Pa4La (P4/nmm), (001)-oriented surface; r²SCAN; work function 2.66 eV
Cs2Pt2Sn (Immm), (001) surface; PBE; work function 1.22 eV